r2SCAN+rVV10 predicts that a gain peak (mostly the C-H stretch of CH3 bonded to N) in the infrared difference spectrum (after less before, reacting groups only, field normal to the surface, 20 cm-1 line width) of the step N-H* + SiMe2(NMe2)2 → N-SiMe(NMe2)2* + CH4 on (0001)-oriented β-Si3N4 with 6.0 NH2 and 6.0 NH surface species per nm² (1.5 nm² cell) (remark: such values missed their lab check in r2SCAN+rVV10; the product may have lower forms) has a harmonic normal-mode frequency of 2923 cm-1. PBEsol gives the band of the umbrella of CH3 bonded to Si (2 modes per cell) at the reacting site after the step O-H* + SiMe3(NMe2) → O-SiMe2(NMe2)* + CH4 on amorphous SiO2 with 4.1 OH per nm² (1.5 nm² cell) (remark: such values missed their lab check in r2SCAN+rVV10; one small patch, and a learned potential made the glass; the product may have lower forms) an intensity-weighted mean harmonic frequency of 1227 cm-1. r2SCAN predicts that the Na_{i}–B_{Si} pair in diamond cubic Si (charge 0, C3v symmetry, local vibrational mode: the 2nd highest of 2, 2-fold degenerate) (remark: less sure, as it changed much in a smaller cell) has a mode frequency (harmonic) of 532 cm-1. r2SCAN gives the O_{i}–H_{i} pair in alpha-Al2O3 (charge -1, C1 symmetry, local vibrational mode: the 5th highest of 5) (remark: its lab check passed, but had no case like this; may lie within the host's longitudinal optical band) a mode frequency (harmonic) of 902 cm-1 and an ω_harm (¹⁶O→¹⁸O at defect O) of 895 cm-1.